Computed values

transition-state theory on r2SCAN+rVV10 (no better than guessing on published processes) gives the initial uptake of bis(ethylbenzene)molybdenum after the inhibitor butylphosphonic acid (100 Pa; a full layer wherever it stays) on bare TiN(100) versus amorphous Al2O3 with 7.2 OH per nm² (precursor at 10 Pa) (remark: this method missed its lab check on sticking probabilities; first steps on ideal surfaces, not a film's selectivity; one patch of a glass that a learned potential made; the slab has a lower form; this approach missed its lab check on selectivity; uptake on TiN(100) is rough) a log₁₀ of the uptake selectivity ratio, TiN(100) over Al2O3, at 150 °C of -56.7.